r²SCAN+rVV10 with HSE06 band edges predicts that ThOSe(001) grown on SiSe2(110) has a valence offset (film less substrate) of 0.911 eV and a conduction offset (film less substrate) of -0.435 eV. r²SCAN+rVV10 with HSE06 band edges predicts that cubic BN(110) grown on BiNbO4(010) has a valence offset (film less substrate) of -2.08 eV and a conduction offset (film less substrate) of -0.427 eV. r²SCAN+rVV10 with HSE06 band edges predicts that ZnSiN2(010) grown on Ta3N5(110) has a valence offset (film less substrate) of -0.786 eV and a conduction offset (film less substrate) of 1.86 eV. r²SCAN+rVV10 with HSE06 band edges gives Pmc21 AlInN2(100) [wurtzite (11-20)] on Fm-3m SrF2(110) a valence offset (film less substrate) of 4.43 eV and a conduction offset (film less substrate) of -2.13 eV. r²SCAN+rVV10 with HSE06 band edges predicts that P-3m1 ZrSe2(0001) on Pnnm OsSb2(010) has a valence offset (film less substrate) of 0.240 eV and a conduction offset (film less substrate) of 0.201 eV. r²SCAN+rVV10 with HSE06 band edges gives KNdTe2(10-14) grown on InGaSb2(100) [zincblende (110)] (remark: 4f levels left out) a valence offset (film less substrate) of -0.893 eV and a conduction offset (film less substrate) of 0.583 eV. r²SCAN+rVV10 with HSE06 band edges predicts that RbDyO2(10-14) grown on Ga2Te5(121), lattice match 2 (remark: 4f levels left out) has a valence offset (film less substrate) of -0.591 eV and a conduction offset (film less substrate) of 2.95 eV. r²SCAN+rVV10 with HSE06 band edges gives Ibam Ba2ZnAs2(010) on Fm-3m NaCl(110) a valence offset (film less substrate) of 4.32 eV and a conduction offset (film less substrate) of -1.25 eV. r²SCAN+rVV10 with HSE06 band edges gives CaWO4(001) grown on BaMg2P2(0001) a valence offset (film less substrate) of -4.04 eV and a conduction offset (film less substrate) of -0.211 eV. r²SCAN+rVV10 with HSE06 band edges predicts that LiCl(100) grown on BaSiF6(10-10) has a valence offset (film less substrate) of 2.41 eV and a conduction offset (film less substrate) of -0.00839 eV. r²SCAN+rVV10 with HSE06 band edges gives CdBr2(0001) [4H polytype] grown on TlInSe2(100) a valence offset (film less substrate) of -2.16 eV and a conduction offset (film less substrate) of 0.780 eV. r²SCAN+rVV10 with HSE06 band edges gives P63/mmc BN(0001) on Fd-3m Si(110), fit 4 a valence offset (film less substrate) of -1.65 eV and a conduction offset (film less substrate) of 2.76 eV. r²SCAN+rVV10 with HSE06 band edges predicts that Ba3Nb2O8(01-15) grown on AlSb(110) has a valence offset (film less substrate) of -3.69 eV and a conduction offset (film less substrate) of 0.946 eV. r²SCAN+rVV10 with HSE06 band edges predicts that P2/c ZnWO4(110) on Cmcm MgTi2O5(001) has a valence offset (film less substrate) of 0.287 eV and a conduction offset (film less substrate) of 0.185 eV. r²SCAN+rVV10 with HSE06 band edges predicts that Bi2O3(10-1) grown on AgCl(100) has a valence offset (film less substrate) of 0.759 eV and a conduction offset (film less substrate) of 1.46 eV. r²SCAN+rVV10 with HSE06 band edges predicts that P4/nmm NdOBr(001) on Pm-3m BaSnO3(100) (remark: 4f levels left out) has a valence offset (film less substrate) of -2.02 eV and a conduction offset (film less substrate) of 0.890 eV. r²SCAN+rVV10 with HSE06 band edges gives LuN(100) grown on AlAs(110) a valence offset (film less substrate) of -0.366 eV and a conduction offset (film less substrate) of -1.28 eV. r²SCAN+rVV10 with HSE06 band edges predicts that Cmc21 Ge2ON2(110) on P31c Si3N4(10-10) has a valence offset (film less substrate) of -0.535 eV and a conduction offset (film less substrate) of -2.22 eV. r²SCAN+rVV10 with HSE06 band edges predicts that InSe(0001) (P6_3/mmc) grown on NaInSe2(10-11), lattice match 2 has a valence offset (film less substrate) of -0.123 eV and a conduction offset (film less substrate) of -0.782 eV. r²SCAN+rVV10 with HSE06 band edges gives Pmc21 AlInN2(110) [wurtzite (10-10)] on P-3m1 SrZn2As2(10-11) a valence offset (film less substrate) of -1.88 eV and a conduction offset (film less substrate) of -0.453 eV. r²SCAN+rVV10 with HSE06 band edges predicts that CaMg2Sb2(10-11) grown on hexagonal CdSe(10-10) has a valence offset (film less substrate) of 1.09 eV and a conduction offset (film less substrate) of 0.806 eV. r²SCAN+rVV10 with HSE06 band edges gives TbNiSb(110) grown on CuGaS2(110) (remark: 4f levels left out) a valence offset (film less substrate) of 0.883 eV and a conduction offset (film less substrate) of -0.853 eV. r²SCAN+rVV10 with HSE06 band edges predicts that BaZrO3(110) grown on ZnSnAs2(110) has a valence offset (film less substrate) of -3.24 eV and a conduction offset (film less substrate) of 0.794 eV. r²SCAN+rVV10 with HSE06 band edges predicts that Ba4Sb2O(001) grown on RbSmSe2(0001) (remark: 4f levels left out) has a valence offset (film less substrate) of -0.439 eV and a conduction offset (film less substrate) of -1.99 eV. r²SCAN+rVV10 with HSE06 band edges gives P-4m2 HgCdTe2(100) [zincblende (110)] on I41/amd HfSiO4(101) a valence offset (film less substrate) of 2.55 eV and a conduction offset (film less substrate) of -4.31 eV. r²SCAN+rVV10 with HSE06 band edges predicts that YCuS2(100) grown on Si(111), lattice match 4 has a valence offset (film less substrate) of -1.41 eV and a conduction offset (film less substrate) of 0.127 eV. r²SCAN+rVV10 with HSE06 band edges predicts that MgBr2(0001) grown on Ge(100), lattice match 2 has a valence offset (film less substrate) of -3.77 eV and a conduction offset (film less substrate) of 1.02 eV. r²SCAN+rVV10 with HSE06 band edges predicts that LaTaO4(100) grown on CoF2(100) has a valence offset (film less substrate) of -0.166 eV and a conduction offset (film less substrate) of -0.135 eV. r²SCAN+rVV10 with HSE06 band edges gives CdTe(110) grown on HgCdTe2(100) [zincblende (110)], lattice match 2 a valence offset (film less substrate) of -0.234 eV and a conduction offset (film less substrate) of 0.625 eV. r²SCAN+rVV10 with HSE06 band edges predicts that RbYS2(11-20) grown on Si(111), lattice match 3 has a valence offset (film less substrate) of -2.15 eV and a conduction offset (film less substrate) of -0.0461 eV. r²SCAN+rVV10 with HSE06 band edges gives BeTe(110) grown on CdCN2(11-20) a valence offset (film less substrate) of 1.65 eV and a conduction offset (film less substrate) of 0.441 eV. r²SCAN+rVV10 with HSE06 band edges predicts that K2S3(110) grown on Sb2TeSe2(0001) has a valence offset (film less substrate) of 0.230 eV and a conduction offset (film less substrate) of 2.09 eV.